[LDA] ordered ZnS0.875Se0.125 in P3m1, No. 156: ΔEf = -0.88 eV per atom
[r²SCAN] HfSiO4 in P2, -2.25% uniaxial strain along [010]: elastic strain energy = 1.750 meV per atom, longitudinal stress in uniaxial tension (+) or compression (−) = -1.248 GPa